{"formula": "vapor-phase conversion of Pt(CH2CHCH2)2 into PtH(CH2CHCH2)2(OH) via H2O oxidative addition", "xc": "PW6B95-D3(BJ)//ωB97X-D3(BJ)", "remark": "the same calculation in ωB97M-V missed its lab check on transition metals' reaction enthalpies; the path may end in a higher isomer of the product", "H(products) − H(reactants) at 298 K [kJ/mol]": 125.7}
{"formula": "antipolar orthorhombic (Pbca) ZrO2 co-doped with 3.12 cat.% Ge and 3.12 cat.% Ce", "case": "stress-free, one quasi-random Zr30GeCeO64 cell", "xc": "HSE06 on r2SCAN+rVV10 geometries", "remark": "not checked against measurements", "top of the occupied states relative to that of the polar Pca2_1 phase, anion-aligned [eV]": 0.03, "ΔEC relative to the polar Pca21 phase (aligned at the anions) [eV]": 0.11}
{"formula": "clean Mo(110)", "case": "C atom (bonded to H and 2 C, and to 3 Mo of the surface; one of 2 alike) of intact adsorbed Mo(C6H6)2, coverage 0.89 per nm²", "xc": "PBEsol ΔSCF on r2SCAN+rVV10 geometries", "remark": "not checked against measurements; partly dissociated, with a bond stretched by over 18%", "core-level C 1s binding-energy shift (relative to C bonded to H, 2 C and Mo in gaseous Mo(C6H6)2, after adding the adsorbate-free surface's work function) [eV]": -0.74}
{"formula": "Al(EtCp)(CH3)2 adsorbed on Al-terminated NiAl(100)", "xc": "detailed balance with unit sticking on optB88-vdW//rev-vdW-DF2", "remark": "the same calculation in rev-vdW-DF2 missed its lab check on binding energies; an adsorbate's ring lies on the surface, and has nearly left its metal", "log10(k_des/s⁻¹) at 200 °C": -11.1, "log10(k_des/s⁻¹) at 300 °C": -5.6, "log10(k_des/s⁻¹) at 400 °C": -1.7}
{"formula": "monoclinic Ga2O3", "case": "nearest-neighbor Be_Ga–F_O pair, charge +1, spin 1/2, on the Ga site with 4 O at a mean 1.84 Å and the O site with 3 Ga at a mean 1.91 Å, about C1 symmetry, nucleus: Ga with 4 O at 1.81 to 1.93 Å, 1.93 Å from the atom with the most spin", "xc": "HSE06 hybrid DFT", "e²qQ/h for ⁶⁹Ga [MHz]": 30.7, "asymmetry of the EFG tensor": 0.89, "spin density integrated over the atom's Voronoi cell [electrons]": -0.007, "s-orbital spin population in the atom's PAW sphere [electrons]": -0.004, "spin-up minus spin-down p occupation in the atom's PAW sphere [electrons]": -0.009, "d contribution to the site's PAW-sphere spin magnetisation [electrons]": 0.003}
{"formula": "polar orthorhombic (Pca21) ZrO2 with Er on 6.25% of the cation sites and compensating vacancies on 1.56% of the O sites", "case": "(111) film at 0% biaxial strain, one quasi-random Zr30Er2O63 cell, uniform polarization reversal with oxygen crossing the cation planes, through Pbcm", "xc": "r2SCAN meta-GGA", "remark": "the same calculation in r2SCAN+rVV10 missed its lab check; real films switch at far lower fields", "intrinsic coercive field from max. dE/dP along the path, forward switching [MV/cm]": 16.5, "intrinsic coercive field from the maximum slope of the switching path, backward [MV/cm]": 15.3}
{"formula": "(0001)-oriented hexagonal La2O3 with a hydroxylated surface carrying 10.0 OH sites per nm²", "case": "surface O atom (bonded to 5 La; 3.3 Å below the adsorbate-free surface's top heavy atom) beside reacted Cl2 (split into 2 × Cl (on La)), coverage 0.83 per nm²", "xc": "r2SCAN on r2SCAN+rVV10 geometries", "remark": "one of several forms of this termination; the surface is metastable, as it has a lower form; other products may be lower; a little less sure, as it converged slowly", "Q_Bader of O (final state, incl. core-hole charge) [e]": -0.84}
{"formula": "cubic Ir", "sg": "Fm-3m", "case": "random distribution of Pt on the Ir sublattice, 25.0 per 100 lattice sites", "xc": "DFT (PBEsol)", "minimum interatomic distance r_min for Pt-Pt pairs [Å]": 2.71, "shortest Pt–Ir distance [Å]": 2.67, "minimum interatomic distance r_min for Ir-Ir pairs [Å]": 2.65}